First-principles data

NbNiGe (space group P4/nmm) by DFT (r2SCAN) → average volume per atom 14.2 Å^3/atom
ordered Si0.5Sn0.5 (space group Imm2), -4.5% uniaxial strain along [001] by DFT (r2SCAN) → longest Si bond length in the first coordination shell 2.598 Å, mean ε_trans 1.210 %
MnInAl2 (space group I4/mmm) by DFT (r2SCAN) → lowest zone-center optical phonon frequency (negative if imaginary) 114.6 1/cm
HgMg3TeSe3 (space group Amm2) by DFT (PBEsol) → orientationally averaged effective hole mass (harmonic average) 0.240 m_e, G_Hill 14.03 GPa, polycrystalline Young's modulus (Hill) 38.08 GPa, highest Γ-point phonon frequency of the simulation cell 300.2 1/cm, mixing enthalpy with respect to Amm2 HgMg3Te4 and Amm2 HgMg3Se4 -3.049 meV per atom, Poisson's ratio νH in the Hill approximation 0.357
LaRhIn2 (space group Cmcm) by r2SCAN+SOC → mean density of states in a window of roughly ±0.2 eV centred on EF 0.414 states/eV per atom
ScTiMn4 (space group F-43m), -3% biaxial strain in the (111) plane by DFT (r2SCAN) (remark: doubtful) → average volume per atom 13.4 Å^3/atom
CsAuBr6 (space group R-3) by PBEsol+D3(BJ) (remark: doubtful) → orientationally averaged effective hole mass (harmonic average) 1.900 m_e
Mg3STe2 (space group Imm2) by B1WC → average volume per atom 29.0 Å^3/atom
Ba2Tl2O5 (space group Ima2), -2.4% biaxial strain in the (001) plane by hybrid DFT (HSE06) → computed bandgap 0.19 eV
AuGaSTe (space group I2_12_12_1) by rev-vdW-DF2 → ΔEf -0.24 eV/atom
CuGaSeTe (space group Cc) by PET-OMat-S (machine-learned potential) → average volume per atom 25.3 Å^3/atom
NaLiH4O2BrI (space group Pm), at 8 GPa by DFT (r2SCAN) → unit-cell edge length a 5.128 Å, unit cell dimension b 4.031 Å, unit-cell parameter c 6.045 Å, density ρ 3.632 g cm⁻³, average nearest-neighbour interatomic distance 1.455 Å, shortest Li nearest-neighbour distance 1.891 Å
Pb2Se3S (space group Fmm2) by hybrid DFT (HSE06) (remark: doubtful: it includes the strain energy of another functional's geometry) → mixing enthalpy with respect to I4/mcm PbSe2 and I4/mcm PbS2 12.69 meV per atom
In4B2P3As3 (space group P3m1), at 4 GPa by DFT (PBEsol) → average volume per atom 20.7 Å^3/atom
K4AgCl5 (space group R-3m) by hybrid DFT (HSE06) (remark: without LO-TO splitting) → ω_max(Γ) 204 1/cm
wurtzite BeTe (space group P63mc), +2.4% biaxial strain in the (0001) plane by hybrid DFT (HSE06) → computed direct gap Eg,dir 3.215 eV; vs experiment: unstrained BeTe (F-43m): smallest direct gap = 4.1 eV (298 K)
CaZn2GaAl (space group I-4m2) by DFT (PBEsol) → lowest zone-center optical phonon frequency (negative if imaginary) 108.7 1/cm, ρab (phonon-limited, 300 K) 8.943 μΩ-cm, ρph(300 K) along c 13.65 μΩ-cm, λep 0.373, electronic mean free path at T = 300 K 11.76 nm
Ti2V3C4 (space group C2/m) by DFT (PBEsol) → ΔEf -0.73 eV/atom
GaAl4As3P2 (space group R3m) by DFT (r2SCAN) → electron band mass 0.33 m_e
SrCu4Sb2 (space group R-3m) by rev-vdW-DF2 → average volume per atom 19.5 Å^3/atom
ScLu2AlO6 (space group C2/m) by SG4 → electron band mass 0.53 m_e
ordered SrS0.25Se0.75 (space group R-3m) by hybrid DFT (HSE06) → computed direct gap Eg,dir 3.717 eV
Ag2IrCuAl2 (space group F222) by hybrid DFT (HSE06) → average volume per atom 17.1 Å^3/atom
Mn3Si (space group Fm-3m) by hybrid DFT (HSE06) → computed bandgap 0.00 eV; vs experiment: band gap = 0 eV (metallic, no gap)
W2IrNi (space group P4/mmm) by PBEsol+DMFT → highest long-lived on-site d-electron moment in the paramagnetic (PM) phase 0.084 μ_B, largest unscreened (instantaneous) d-shell local moment 1.070 μ_B, m*/m_band 1.106
Lu2ZnC (space group P6_3/mmc) by DFT (r2SCAN) → computed bandgap 0.00 eV
BaBe2As2 (space group I4/mmm), on the lattice of BaBe2P2 by hybrid DFT (HSE06) → computed bandgap 0.51 eV
Ir2Zn3 (space group R-3m) by MS-B86bl → mean density of states in a window of roughly ±0.2 eV centred on EF 0.898 states/eV per atom
Al2GeS (space group I-42d) by DFT (PBEsol) → average volume per atom 21.8 Å^3/atom
CdSe (space group Fm-3m), +2% biaxial strain in the (001) plane, other dimensions held by PET-OMat-S (machine-learned potential) → strain energy 7.905 meV per atom, direction-averaged in-plane stress σip (positive for tension) 2.473 GPa
MgCd4O5 (space group I4/m), +2% biaxial strain in the (100) plane, other dimensions held by SevenNet-0 (machine-learned potential) (remark: without LO-TO splitting) → ω_max(Γ) 390 1/cm
Nb6Mn4AgPd (space group I4/mmm) by DFT (PBEsol) → bulk modulus B0 206 GPa